- bond scission step c-[C(CCH)CCHCHCHCH]* → c-[C(C)CCHCHCHCH]* + CH* on Ru(10-15): RPBE//rev-vdW-DF2 forward activation barrier from the adsorbed reactant 1.01 eV
- Al(CH3)2BrCl(a) → Al(CH3)2Br(a) + Cl(a) on the Al-terminated (110) face of Al3Ta: r²SCAN+rVV10//rev-vdW-DF2 (remark: the same calculation in rev-vdW-DF2 missed its lab check; an earlier saddle may be higher) forward activation barrier from the adsorbed reactant 0.61 eV
- the reaction Mo((CH3)3CN)2(N(CH3)2)2* → Mo((CH3)3CN)2(N(CH3)2)* + N(CH3)2* on Mo(110) precovered with 1.7 N(CH3)2 per nm², 1.75 nm² cell: r²SCAN+rVV10//rev-vdW-DF2 (remark: the same calculation in rev-vdW-DF2 missed its lab check on clean surfaces' barriers) forward activation barrier from the adsorbed reactant 0.23 eV, saddle-point energy with respect to the gaseous reactant -4.41 eV, ΔE_a,app (covered − clean), with gas-phase reference states 0.13 eV
- the reaction TiCl3* → TiCl2* + Cl* on Si-terminated C54-TiSi2(111) precovered with 13.2 Si per nm², 1.36 nm² cell: optB88-vdW//rev-vdW-DF2 (remark: the same calculation in rev-vdW-DF2 missed its lab check on clean surfaces' barriers; the search may have missed a lower arrangement of the layer) forward activation barrier from the adsorbed reactant 0.68 eV
- dissociation of adsorbed Ir(cyclo[C(CHCH3)CHCHCHCH])(CO)2 into Ir(CO)2* and cyclo[C(CHCH3)CHCHCHCH]* on Ir(111): optB88-vdW//rev-vdW-DF2 (remark: the same calculation in rev-vdW-DF2 missed its lab check) forward activation barrier from the adsorbed reactant 0.65 eV
- the reaction Mo(N(CH3)2)4* → Mo(CH3NCH2)(N(CH3)2)3* + H* on Mo/N-terminated β-Mo2N(001): optB88-vdW//rev-vdW-DF2 (remark: the same calculation in rev-vdW-DF2 missed its lab check) forward activation barrier from the adsorbed reactant 0.66 eV, saddle-point energy with respect to the gaseous reactant -3.45 eV
- SiH3Cl* → SiH3* + Cl* on the Si-terminated tetragonal MoSi2(112) surface: rev-vdW-DF2 (remark: this method missed its lab check) forward activation barrier from the adsorbed reactant 0.34 eV, saddle-point energy with respect to the gaseous reactant 0.00 eV
- the reaction RhO(CH2CHCH2)* → RhO* + CH2CHCH2* on Rh(211): r²SCAN+rVV10//rev-vdW-DF2 (remark: the same calculation in rev-vdW-DF2 missed its lab check; the slab's lower magnetic state isn't used) forward activation barrier from the adsorbed reactant 0.23 eV
- Al(N(CH3)2)F(ad) dissociation to AlF(ad) + N(CH3)2(ad) over Al3Ti(110) with Al termination: RPBE//rev-vdW-DF2 forward activation barrier from the adsorbed reactant 0.90 eV
- the reaction OH* → H* + O* on Al/Ni-terminated NiAl(110): rev-vdW-DF2 (remark: this method missed its lab check) forward activation barrier from the adsorbed reactant 0.88 eV
- the reaction SiH3I* → SiH3* + I* on Cu(111): RPBE//rev-vdW-DF2 (remark: the reactant is unbound in this method, so this means little) forward activation barrier from the adsorbed reactant 0.08 eV